DFT results

CaCr3O4 in Pm-3n by r²SCAN+U => rigidity modulus 76 GPa, elastic modulus 197 GPa